formula, space group, case, method, remark, isotropic ²⁷Al HFCC [MHz], axial hyperfine coupling constant b of ²⁷Al with A∥ = a + 2b [MHz]
wurtzite AlN, P63mc, "Ge on Al's site, charge 0, spin 1/2, about Cs symmetry, nucleus: Al with 4 N at 1.86 to 1.90 Å, 3.17 Å from the atom with the most spin, mean of 2 alike", PBEsol on HSE06 geometries, "this charge is never the stable one; rough, as it's sensitive to the k-mesh; the isotropic part lacks core polarization", 15.8, 1.07
theta-Al2O3, C2/m, "vacancy of Al, charge -2, spin 1/2, on the Al site with 4 O at a mean 1.77 Å, about Cs symmetry, nucleus: Al with 4 O at 1.75 to 1.80 Å, 3.13 Å from the atom with the most spin, mean of 2 alike", PBEsol on HSE06 geometries, the isotropic part lacks core polarization, -1.45, 0.49